Simulation summary

## Cs4Ni3O6 in P-1
r2SCAN+U shifted to the HSE06 gap results
refractive index at long wavelengths: 1.98
electronic permittivity: 3.93
refractive index at 589 nm: 2.24
birefringence at long wavelengths: 0.422
birefringence at 589 nm: 0.917
onset of direct absorption at 1 per μm: 2.15 eV

## triclinic C₁₀H₄CuN₅O₂ in P-1
r2SCAN+rVV10 shifted to the HSE06 gap results
refractive index at long wavelengths: 2.05
electronic permittivity: 4.21
refractive index at 589 nm: 2.68
birefringence at long wavelengths: 0.784
birefringence at 589 nm: 1.922
onset of direct absorption at 1 per μm: 1.93 eV

## C22H34N2Ni2O20 in P-1
r2SCAN+rVV10 shifted to the HSE06 gap results
refractive index at long wavelengths: 1.66
electronic permittivity: 2.77
refractive index at 589 nm: 1.69
birefringence at long wavelengths: 0.253
birefringence at 589 nm: 0.277
Abbe number: 35

## monoclinic Cl₄INaPb₂ in C2/m
r2SCAN shifted to the HSE06 gap + spin-orbit coupling results
refractive index at long wavelengths: 2.27
electronic permittivity: 5.16
refractive index at 589 nm: 2.45
birefringence at long wavelengths: 0.303
birefringence at 589 nm: 0.432
Abbe number: 7.7

## tetragonal CsLiMnTe₂ in I-4m2
r2SCAN+rVV10 shifted to the HSE06 gap results
refractive index at long wavelengths: 2.27
electronic permittivity: 5.15
refractive index at 589 nm: 2.42
birefringence at long wavelengths: 0.080
birefringence at 589 nm: 0.121
Abbe number: 10

## Ac2TeSF2 in P-3m1
r2SCAN shifted to the HSE06 gap + spin-orbit coupling results
refractive index at long wavelengths: 2.32
electronic permittivity: 5.39
refractive index at 589 nm: 2.48
birefringence at long wavelengths: 0.085
birefringence at 589 nm: 0.051
onset of direct absorption at 1 per μm: 2.34 eV

## CsLiPuBr5 in C2/c
r2SCAN+rVV10 shifted to the HSE06 gap results
refractive index at long wavelengths: 1.68
electronic permittivity: 2.83
refractive index at 589 nm: 1.71
birefringence at long wavelengths: 0.017
birefringence at 589 nm: 0.016
Abbe number: 37

## monoclinic AlCrSe₃ in P2₁/m
r2SCAN+rVV10 shifted to the HSE06 gap results
refractive index at long wavelengths: 2.74
electronic permittivity: 7.49
refractive index at 589 nm: 3.26
birefringence at long wavelengths: 0.151
birefringence at 589 nm: 0.371
onset of direct absorption at 1 per μm: 2.07 eV

## monoclinic O₆P₂Rb₂Sr in C2/m
r2SCAN shifted to the HSE06 gap results
refractive index at long wavelengths: 1.64
electronic permittivity: 2.68
refractive index at 589 nm: 1.65
birefringence at long wavelengths: 0.009
birefringence at 589 nm: 0.008
Abbe number: 60

## monoclinic Fr₂O₂S₂U in C2/m
r2SCAN shifted to the HSE06 gap + spin-orbit coupling results
refractive index at long wavelengths: 2.07
electronic permittivity: 4.28
refractive index at 589 nm: 2.22
birefringence at long wavelengths: 0.269
birefringence at 589 nm: 0.478
onset of direct absorption at 1 per μm: 2.50 eV

## rhombohedral Cu₄GeP₁₀ in R3m
r2SCAN shifted to the HSE06 gap results
refractive index at long wavelengths: 3.44
electronic permittivity: 11.8
refractive index at 589 nm: 4.35
birefringence at long wavelengths: 0.078
birefringence at 589 nm: 0.230
onset of direct absorption at 1 per μm: 1.78 eV

## monoclinic Cs₃O₁₂S₃Yb in Cc
r2SCAN shifted to the HSE06 gap results
refractive index at long wavelengths: 1.51
electronic permittivity: 2.29
refractive index at 589 nm: 1.52
birefringence at long wavelengths: 0.005
birefringence at 589 nm: 0.006
Abbe number: 69

## cubic Br₆Fr₂GdNa in Fm-3m
r2SCAN+rVV10 shifted to the HSE06 gap results
refractive index at long wavelengths: 1.73
electronic permittivity: 2.99
refractive index at 589 nm: 1.76
Abbe number: 42
onset of direct absorption at 1 per μm: 5.35 eV
computed onset above band gap: 0.07 eV

## triclinic F₆HRuTl in P1
r2SCAN shifted to the HSE06 gap results
refractive index at long wavelengths: 1.67
electronic permittivity: 2.78
refractive index at 589 nm: 1.70
birefringence at long wavelengths: 0.133
birefringence at 589 nm: 0.150
onset of direct absorption at 1 per μm: 3.64 eV

## trigonal F₆Ga₂Np in P-3m1
r2SCAN+rVV10 shifted to the HSE06 gap results
refractive index at long wavelengths: 1.84
electronic permittivity: 3.39
refractive index at 589 nm: 2.19
birefringence at long wavelengths: 0.107
birefringence at 589 nm: 0.042
onset of direct absorption at 1 per μm: 2.11 eV

## monoclinic C₂FeLi₆NiO₁₄P₂ in Pm
r2SCAN+U shifted to the HSE06 gap results
refractive index at long wavelengths: 1.65
electronic permittivity: 2.72
refractive index at 589 nm: 1.67
birefringence at long wavelengths: 0.090
birefringence at 589 nm: 0.095
Abbe number: 56